Calculated properties

According to r2SCAN+D3(BJ), the (110) face of cubic RhZnSb (F-43m, no. 216) (12.8 Å thick layer) has a specific surface energy of 1.3 J m⁻².